{"compound": "Si2GeSb4", "space_group": "#11", "method": "r²SCAN", "mean distance from the Sb site to its 3 nearest neighbours [Å]": 2.683}
{"compound": "PdPt3Si4", "space_group": "#38", "method": "PBEsol", "volume [Å³ per atom]": 14.3}